DFT results

Compound; Functional; Result
In0.5625Ga0.4375As0.0625Sb0.9375/AlSb on In0.125Al0.875Sb(001); HSE06+SOC; "band offset CBM(AlSb) − CBM(In₀.₅₆₂₅Ga₀.₄₃₇₅As₀.₀₆₂₅Sb₀.₉₃₇₅) 0.774 eV; band offset VBM(In₀.₅₆₂₅Ga₀.₄₃₇₅As₀.₀₆₂₅Sb₀.₉₃₇₅) − VBM(AlSb) 0.499 eV; computed band gap of In₀.₅₆₂₅Ga₀.₄₃₇₅As₀.₀₆₂₅Sb₀.₉₃₇₅ 0.190 eV; computed band gap of AlSb 1.46 eV"
InAs0.9375Sb0.0625/AlAs0.125Sb0.875 on GaSb(001); HSE06+SOC; "band offset CBM(AlAs₀.₁₂₅Sb₀.₈₇₅) − CBM(InAs₀.₉₃₇₅Sb₀.₀₆₂₅) 1.37 eV; band offset VBM(InAs₀.₉₃₇₅Sb₀.₀₆₂₅) − VBM(AlAs₀.₁₂₅Sb₀.₈₇₅) -0.0681 eV; computed band gap of InAs₀.₉₃₇₅Sb₀.₀₆₂₅ 0.208 eV; computed band gap of AlAs₀.₁₂₅Sb₀.₈₇₅ 1.51 eV"
In0.5Ga0.5As0.9375P0.0625/In0.625Al0.375As0.75P0.25 on InP(001); HSE06+SOC; "band offset CBM(In₀.₆₂₅Al₀.₃₇₅As₀.₇₅P₀.₂₅) − CBM(In₀.₅Ga₀.₅As₀.₉₃₇₅P₀.₀₆₂₅) 0.423 eV; band offset VBM(In₀.₅Ga₀.₅As₀.₉₃₇₅P₀.₀₆₂₅) − VBM(In₀.₆₂₅Al₀.₃₇₅As₀.₇₅P₀.₂₅) 0.249 eV; computed band gap of In₀.₅Ga₀.₅As₀.₉₃₇₅P₀.₀₆₂₅ 0.698 eV; computed band gap of In₀.₆₂₅Al₀.₃₇₅As₀.₇₅P₀.₂₅ 1.37 eV"
SiGe (Ge content 3.125%)/Si₀.₆₅₆₂₅Ge₀.₂₅Sn₀.₀₉₃₇₅ heterostructure on a (001) Si₀.₇₅Ge₀.₂₅ substrate; HSE06+SOC; "band offset CBM(Si₀.₆₅₆₂₅Ge₀.₂₅Sn₀.₀₉₃₇₅) − CBM(Si₀.₉₆₈₇₅Ge₀.₀₃₁₂₅) 0.191 eV; band offset VBM(Si₀.₉₆₈₇₅Ge₀.₀₃₁₂₅) − VBM(Si₀.₆₅₆₂₅Ge₀.₂₅Sn₀.₀₉₃₇₅) -0.482 eV; computed band gap of Si₀.₉₆₈₇₅Ge₀.₀₃₁₂₅ 0.970 eV; computed band gap of Si₀.₆₅₆₂₅Ge₀.₂₅Sn₀.₀₉₃₇₅ 0.678 eV"